## InSe2Sm [R-3m]
DFT (PBEsol) results
density: 6.372 g/cm³
mean distance to the nearest neighbour: 2.978 Å
lattice constant a: 4.200 Å
lattice constant c: 21.65 Å
mean distance from Se to its 6 nearest neighbours: 3.025 Å

## CoNi3S4 [P-43m]
rVV10 results
density of states within about 0.4 eV of the Fermi level: 0.873 states/eV per atom
spin polarisation near the Fermi level: 11.16 %
largest spin moment on one atom: 1.014 μB
magnetocrystalline anisotropy (positive for an easy axis): 0.000 meV/atom
magnetocrystalline anisotropy per volume (positive for an easy axis): 0.000 MJ/m³
orbital moment of the most magnetic element: 0.010 μB

## indium monochloride [Fm-3m]
HISS results
mean electron effective mass: 0.31 electron masses

## AgAlBrGaS3 [Pm], 2/2 superlattice
r2SCAN meta-GGA results
volume: 23.8 Å³ per atom

## Al4CdMgY6 [P4/mmm], 1/1 superlattice
DFT-LDA results
density of states within about 0.4 eV of the Fermi level: 0.602 states/eV per atom

## BiGeInSe [P3m1]
r2SCAN+D3(BJ) results
formation energy: -0.25 eV per atom

## niobium diboride [R-3m]
DFT-LDA results
remark: doubtful: it includes the strain energy of another functional's geometry
formation energy: -0.67 eV per atom
expt.: NbB2 (P6/mmm): formation enthalpy = -60 kcal/mol (298 K)

## RhCu3 [I4/mmm]
r2SCAN meta-GGA results
calculated band gap: 0.00 eV

## CoPtRhW [Ama2], 1/1 superlattice
r2SCAN meta-GGA results
calculated band gap: 0.00 eV

## MnFeCo2Si2 [Pmc21], 1 + 1 superlattice
rVV10 results
net magnetic moment: 0.88 μB per atom

## Cu2Sn [Pnma]
PET-OMAD-S (machine-learned potential) results
formation energy: 0.05 eV per atom

## CHfMgNb [P2/c], 2/2 superlattice
r2SCAN meta-GGA results
density: 7.534 g/cm³
mean distance to the nearest neighbour: 2.421 Å
lattice constant a: 7.974 Å
lattice constant b: 6.465 Å
lattice constant c: 5.482 Å
β of the conventional cell: 106.3 °